Computed values

| Compound | Symmetry | Case | Method | Remark | Isotropic ²⁹Si hyperfine coupling a [MHz] | Axial ²⁹Si hyperfine coupling b (A∥ = a + 2b) [MHz] |
|---|---|---|---|---|---|---|
| Si | - | substitutional Ga dopant adjacent to a substitutional B dopant (Ga_Si–B_Si), charge -1, spin 1/2, about C3v symmetry, nucleus: Si with 4 Si at 2.36 to 2.40 Å, 3.63 Å from the atom with the most spin, mean of 3 alike | HSE06 | probably depends on the cell's size; the isotropic part lacks core polarization | -21.1 | -6.41 |
| alpha-quartz SiO₂ | P3₂21 | Si-site Sn adjacent to O-site C (Sn_Si–C_O), charge -1, spin 1/2, about C1 symmetry, nucleus: Si with 3 O at 1.62 to 1.65 Å and 1 C at 1.78 Å, 1.78 Å from the atom with the most spin | DD-PBE0 on HSE06 geometries | the isotropic part lacks core polarization | 44.7 | -2.66 |
| beta-Si3N4 | P63/m | interstitial Au, charge 0, spin 1/2, about C3h symmetry, nucleus: Si with 4 N at 1.73 to 1.74 Å, 3.96 Å from the atom with the most spin, mean of 6 alike | PBEsol on HSE06 geometries | the isotropic part lacks core polarization | 0.17 | -0.28 |
| 4H-SiC | P6₃mc | O interstitial adjacent to C-site B (Oᵢ–B_C), 4H polytype, charge 0, spin 1/2, on the hexagonal site of C, about Cs symmetry, nucleus: Si with 1 O at 1.63 Å and 3 C at 1.85 Å, 2.68 Å from the atom with the most spin | DD-PBE0 on HSE06 geometries | this charge is never the stable one; the isotropic part lacks core polarization | -58.9 | -5.04 |